DFT results

Calculations on HCl adsorbed on Si-terminated C54-TiSi2(111) precovered with 7.3 Cl per nm² (1.36 nm² cell) with RPBE//rev-vdW-DF2 (remark: the same calculation in rev-vdW-DF2 missed its lab check on clean surfaces; the surface itself rearranges; the layer rearranges into a lower form than its reference; the layer has a lower arrangement that the search missed; may include a further rebuilding of the surface) yield an adsorption energy E_ads (negative = bound) of 0.12 eV and a weakening of adsorption relative to the clean surface (positive if weaker) of 0.09 eV. Calculations on an In atom (neighbours O at 2.08, 2.14, 2.19, 2.21, 2.31 and 2.41 Å; nearest metal Zn at 2.99 Å; 4.99 Å from the defect) at an O vacancy (charge +1; the missing O was bonded to 2 In, 1 Ga and 1 Zn; nearest metals In at 1.9 Å, Zn at 2.2 Å, Ga at 2.3 Å, In at 2.8 Å and Zn at 3.7 Å) in amorphous InGaZnO_x (In/Ga/Zn molar ratio 2/1/3) with HSE06 on r²SCAN geometries (remark: not checked against measurements; a learned potential made the glass; this method's Ga and In couplings were 30 to 70% too small in two measured radicals; the isotropic part lacks core polarization; this form is never the stable one in HSE06) yield an isotropic hyperfine constant A_iso of ¹¹⁵In of 131 MHz, a smallest-magnitude principal value of the ¹¹⁵In hyperfine tensor of 127 MHz, a middle eigenvalue of the In-115 hyperfine matrix (ordered by magnitude) of 127 MHz and a largest-magnitude principal value of the ¹¹⁵In hyperfine tensor of 138 MHz. Calculations on an In atom (bonded to 5 O; 2.62 Å from the defect) at an O vacancy holding two H (charge +2; as one H on metal and a hydroxyl; the missing O was bonded to 1 Ga and 3 Zn; nearest metals Zn at 1.8 Å, Zn at 1.9 Å, Zn at 2.1 Å, Ga at 2.4 Å and In at 3.4 Å) in amorphous InGaZnO_x (In/Ga/Zn molar ratio 1/2/1) with DFT-r2SCAN (remark: not checked against measurements; a learned potential made the glass; without the cell's charged background, about 0.2 eV higher per unit of positive charge; with the core hole its sign may differ) yield an In 1s XPS binding energy shift (initial-state approximation) referenced to the mean of all In sites in the defect-free film of 0.15 eV and an In 1s binding energy shift without final-state effects, relative to the same atom in the absence of the defect of 0.35 eV. With RPBE//rev-vdW-DF2, we obtain for the reaction AlH3Cl* + Cu* → AlH2Cl* + CuH* on Cu(111) (remark: this method puts whole depositions too far uphill) a ΔE_rxn (species adsorbed separately) of 0.20 eV. Calculations on interstitial F in a non-crystalline In-Ga-Zn mixed oxide (In:Ga:Zn = 1:3:6 by moles of metal) (fluoride bridging three Zn atoms when the charge is -1, Zn–F bonds 2.06 Å, 2.10 Å and 2.23 Å long, E_F at the conduction band bottom, F chemical potential taken from ½F2) with HISS (remark: a learned potential made the glass; not checked against measurements; one site in one model) yield a formation energy in charge state -1 of -4.26 eV. Calculations on the isolated neutral Na–Zr diatomic system (unrestricted formalism, lowest electronic state obtained) with scalar-relativistic r²SCAN (remark: spin-contaminated, so the true ground state's may differ) yield a net number of unpaired spins at a separation of 2.6 Å of 3 and a net number of unpaired spins at a separation of 2.8 Å of 3. With DFT-r2SCAN, we obtain for a suspended 1.46 nm diameter [111]-oriented nanowire of AlPt in P2_13, #198 (wire stoichiometry Al49Pt49, 98 atoms in the 1D unit cell) an average bond length change upon relaxation from the ideal cut of -1.0 % and a largest center-to-center distance between atoms across the nanowire of 13.5 Å. Calculations on wurtzite-phase GaN (film orientation (0001), biaxial strain ε = +1%) with DFT-r2SCAN (remark: not checked against measurements) yield a longitudinal acoustic velocity along c (open circuit) of 8.01 km/s. With ωB97M-V//ωB97X-D3(BJ), we obtain for the gas-phase dissociation SiMe2(tBu)⁺ → SiMe2⁺ + tBu (remark: not checked against measurements) a ΔE_diss(0 K) of 3.99 eV. With r²SCAN + harmonic transition-state theory, we obtain for a Ge-centred dangling bond with Si₂Ge back-bonds near the SiO2/Si0.25Ge0.75(001) interface with Si0.25Ge0.75 at its own relaxed lattice constant (1.4 Å into the Si0.25Ge0.75 from interface 1, total charge +1, reaction: Ge-H + H on an anion → bare Ge + H2) (remark: one path at one site in one model; only H's modes are counted; no tunnelling; the same calculation in HSE06 missed its lab check) a kinetic isotope effect on the reverse rate constant, k_H/k_D, at 125 °C of 2.5 and a kinetic isotope effect on the reverse rate constant, k_H/k_D, at 400 °C of 2.2. With harmonic transition-state theory on RPBE//rev-vdW-DF2, we obtain for the elementary step Ru(PF2)2(PF3)2* + * → Ru(PF2)2(PF3)* + PF3* on Ru(0001) a log10 of the forward rate constant in s⁻¹ at 200 °C of 3.9, a log10 of the forward rate constant in s⁻¹ at 300 °C of 5.4 and a log10 of the forward rate constant in s⁻¹ at 400 °C of 6.5. With r²SCAN+rVV10, we obtain for w-Al0.75Sc0.25N with 6.25% Zr and 2.08% compensating vacancies on the cation sublattice (zero stress, one Al32Sc12Zr3N48 SQS supercell, best unconstrained minimum-energy path found for switching 48 f.u.) a cell volume per cation at the saddle point of 22.93 Å3, a saddle-point c/a ratio of 1.461 and a theoretical band gap E_g (at the transition state) of 2.7 eV. With r²SCAN on r²SCAN+rVV10 geometries, we obtain for the β-Si3N4(10-10) termination carrying 4.5 NH2 + 4.5 NH per nm² an ion-clamped dielectric constant in the middle of a thin slab, in the out-of-plane direction of 3.7. With HSE06 + Boltzmann transport with a constant mean free path, we obtain for Al2MgSi2 in P-3m1, #164 (crystal structure from r2SCAN) (remark: the same calculation in r2SCAN missed its lab check) an ordinary Hall coefficient R_0 at 295 K in a weak field parallel to a (negative for electron-like carriers) of -9.26 ×10⁻¹⁰ m³/C, a 295 K low-field ordinary Hall coefficient (B along c, electrons negative, holes positive) of -51.0 ×10⁻¹⁰ m³/C and an orientationally averaged weak-field ordinary Hall coefficient at 295 K of -23.2 ×10⁻¹⁰ m³/C. With rev-vdW-DF2, we obtain for the reaction Ni(dmap)2(g) + 2 SiH3CH3(g) → NiSi2(s) + CH3N(CH3)CH2C(CH3)O(g) + CH3NCH2(g) + HCHO(g) + C2H2(g) + 5 H2(g) + 2 CH3(g) (dmap: 1-dimethylamino-2-propoxide) (remark: this method missed its lab check, putting depositions too far uphill) a ΔE_el for the reaction of 8.55 eV, a reaction free energy at 200 °C with each gas at 1 bar of 1.69 eV, a reaction free energy at 300 °C with each gas at 1 bar of 0.49 eV and a reaction free energy at 400 °C with each gas at 1 bar of -0.72 eV. With DFT-r2SCAN, we obtain for an O atom (neighbours Ga at 1.83 Å (which has 4 O), Zn at 1.93 Å (4 O), Zn at 1.98 Å (5 O); 3.64 Å from the defect) at an O vacancy holding one H (charge -1; as H on metal; the missing O was bonded to 1 In, 1 Ga and 1 Zn; nearest metals Ga at 1.4 Å, In at 1.7 Å, Zn at 2.2 Å, Zn at 3.3 Å and In at 3.5 Å) in am-InGaZnO4 (remark: not checked against measurements; a learned potential made the glass; metals trap two of the electrons, and in HSE06 such forms are almost never as stable as charge +1; without the cell's charged background, about 0.2 eV higher per unit of positive charge; with the core hole its sign may differ) an O 1s XPS binding energy shift (initial-state approximation) referenced to the mean of all O sites in the defect-free film of -0.38 eV and an O 1s binding energy shift without final-state effects, relative to the same atom in the absence of the defect of -0.63 eV.